Simulation summary

- TaAl₃ (I4/mmm), D0₂₂ lattice compressed along [110] under uniaxial stress, transverse and shear stresses relaxed: r2SCAN stiffness of the softest long-wavelength acoustic mode at 12% compressive strain 36.9 GPa
- MgAl2O4 (Fd-3m), spinel structure, in shear on (111) along [11-2], other stresses relaxed: r2SCAN (remark: past the first instability in r2SCAN) stiffness of the softest long-wavelength acoustic mode at a shear strain of 35% 68.4 GPa, stiffness of the softest long-wavelength acoustic mode at a shear strain of 38.5% 65.6 GPa, stiffness of the softest long-wavelength acoustic mode at a shear strain of 42% 44.7 GPa, stiffness of the softest long-wavelength acoustic mode at a shear strain of 49% -30.2 GPa
- ZnO (P6₃mc), wurtzite-type, uniaxial tensile stress ∥ [21̄1̄0] added to a fixed isotropic tension of 2 GPa, cell otherwise relaxed, stress and strain taken from the prestressed state: r2SCAN stiffness of the softest long-wavelength acoustic mode at a tensile strain of 17.5% 10.6 GPa
- ZrC (Fm-3m), in shear on (111) along [11-2], other stresses relaxed: r2SCAN (remark: past the first instability in r2SCAN) stiffness of the softest long-wavelength acoustic mode at a shear strain of 17.5% 87.1 GPa, stiffness of the softest long-wavelength acoustic mode at a shear strain of 21% 66.5 GPa, stiffness of the softest long-wavelength acoustic mode at a shear strain of 24.5% 45.8 GPa, stiffness of the softest long-wavelength acoustic mode at a shear strain of 38.5% -23.2 GPa